DFT results

## BaMg5Pt2 (Immm, orthorhombic)
GAM results
remark: doubtful: it includes the strain energy of another functional's geometry
formation enthalpy: -0.22 eV/atom

## BaSrAgSb (F-43m, cubic), Sr_Sb⁰, calculated in a cell of 32 atoms
DFT-r2SCAN results
average outward relaxation of the first-neighbor shell around the defect: 0.227 Å
largest displacement magnitude among host-lattice atoms: 0.501 Å